Calculated properties

[DFT-PBEsol] Si₃Ti₅ [P6₃/mcm], Mn5Si3-type structure, in shear on (01-10) along [0001], other stresses relaxed: true (Cauchy) shear stress when sheared by 1.4% = 1.40 GPa, true (Cauchy) shear stress when sheared by 3.5% = 3.47 GPa, true (Cauchy) shear stress when sheared by 7% = 6.79 GPa, true (Cauchy) shear stress when sheared by 10.5% = 9.91 GPa, true (Cauchy) shear stress when sheared by 14% = 12.9 GPa, true (Cauchy) shear stress when sheared by 17.5% = 15.5 GPa
[RPBE] AlP [F4̄3m], in shear on (111) along [11-2], other stresses relaxed: true (Cauchy) shear stress when sheared by 42% = 6.68 GPa, true (Cauchy) shear stress when sheared by 45.5% = 6.42 GPa
[RPBE] Ni [Fm-3m], in shear on (110) along [001], other stresses relaxed (remark: past the first instability in PBEsol): true (Cauchy) shear stress when sheared by 35% = 22.1 GPa
[rev-vdW-DF2] SnS2 [P-3m1], 1T polytype, in shear on (0001) along [-1100], other stresses relaxed (remark: the indices depend on the axes' setting, which may be turned 180° about c from the usual one): true (Cauchy) shear stress when sheared by 14% = 0.97 GPa, true (Cauchy) shear stress when sheared by 17.5% = 0.83 GPa
[RPBE] VAl3 [I4/mmm], D022 structure, in shear on (001) along [010], other stresses relaxed: true (Cauchy) shear stress when sheared by 1.4% = 1.35 GPa, true (Cauchy) shear stress when sheared by 3.5% = 3.36 GPa, true (Cauchy) shear stress when sheared by 7% = 6.55 GPa, true (Cauchy) shear stress when sheared by 10.5% = 9.43 GPa, true (Cauchy) shear stress when sheared by 14% = 11.9 GPa, true (Cauchy) shear stress when sheared by 17.5% = 13.9 GPa
[RPBE] AlNi₃ [Pm3̄m], L12 structure, in shear on (111) along [-1-12], other stresses relaxed: true (Cauchy) shear stress when sheared by 1.4% = 0.85 GPa, true (Cauchy) shear stress when sheared by 3.5% = 2.23 GPa, true (Cauchy) shear stress when sheared by 7% = 4.79 GPa, true (Cauchy) shear stress when sheared by 10.5% = 7.45 GPa, true (Cauchy) shear stress when sheared by 14% = 9.99 GPa
[DFT-PBEsol] NTa [P6̄2m], ε-phase structure, in shear on (01-10) along [0001], other stresses relaxed (remark: past the first instability in r2SCAN): true (Cauchy) shear stress when sheared by 21% = 30.9 GPa, true (Cauchy) shear stress when sheared by 24.5% = 31.6 GPa, true (Cauchy) shear stress when sheared by 28% = 31.0 GPa
[DFT-PBEsol] Si [Fd3̄m], ordered alloy with Te substituting for 1 of 16 Si atoms, neutral Si15Te cell of symmetry R3m, in shear on (111) along [11-2], other stresses relaxed (remark: the structure may change to another form before the highest stress; the cell distorts with no load, and only one orientation of that was followed; a metastable form, as the cell has a lower one with no load): true (Cauchy) shear stress when sheared by 10.9% = 2.06 GPa, true (Cauchy) shear stress when sheared by 14.4% = 2.56 GPa, true (Cauchy) shear stress when sheared by 17.9% = 2.98 GPa, true (Cauchy) shear stress when sheared by 21.4% = 3.46 GPa, true (Cauchy) shear stress when sheared by 24.9% = 4.01 GPa, true (Cauchy) shear stress when sheared by 28.4% = 4.50 GPa